With DFT (PBE), we obtain for Ba2O6SbV (P4/mmm) (spins alternating (100) planes) (remark: doubtful: the average over energy may be far from the value at the Fermi level itself, and can even change the other way) an electronic DOS in a window of about ±0.4 eV centered on the Fermi energy of 0.344 states/eV per atom.
With DFT (PBE), we obtain for Co3Fe4Pd (Im-3m) an electronic DOS in a window of about ±0.4 eV centered on the Fermi energy of 0.927 states/eV per atom, a spin polarisation in the vicinity of the Fermi level of -62.53 % and a max. atomic spin moment ms of 2.774 μB.